Calculated properties

HSE06+BSE run on BeO (P42/mnm), -1.2% biaxial strain in the (100) plane finished: binding energy of the lowest direct exciton = 0.746 eV, energy of the lowest bright exciton = 8.569 eV, refractive index at 589 nm with excitons = 1.755; vs measured: unstrained BeO (bromellite (wurtzite type), P63mc): refractive index 1.719 (at 589 nm); unstrained BeO (wurtzite, P63mc): exciton binding energy 175 meV